Mg3Pt4Cu (P4/mmm) by r2SCAN → ΔH_f -0.74 eV atom⁻¹
Hf4Ta2C3As3 (C2/c) by r2SCAN → ΔH_f -0.99 eV atom⁻¹
Sr2AgIn2 (Amm2) by r2SCAN → ΔH_f -0.45 eV atom⁻¹
V2CTe2 (R-3m) by r²SCAN+rVV10 → ΔH_f -0.42 eV atom⁻¹
Fe2Rh (P4/mmm) by r2SCAN → ΔH_f -0.19 eV atom⁻¹
Sr2CrMoO6 (P21/c) by r²SCAN+U → ΔH_f -2.73 eV atom⁻¹
SrCrCuAs2 (I-4m2) by r2SCAN → ΔH_f -0.67 eV atom⁻¹
C20H22N4O6S2 (P-1) by r²SCAN+rVV10 → ΔH_f -0.21 eV atom⁻¹
Y4AuSeS2 (P2/m) by r2SCAN → ΔH_f -1.85 eV atom⁻¹
KCdNpCl6 (P-31c) by r²SCAN+rVV10 → ΔH_f -2.06 eV atom⁻¹
CrMn2GeC (I4/mcm) by r2SCAN → ΔH_f -0.05 eV atom⁻¹
MnCrO3 (P-1) by r²SCAN+U → ΔH_f -2.17 eV atom⁻¹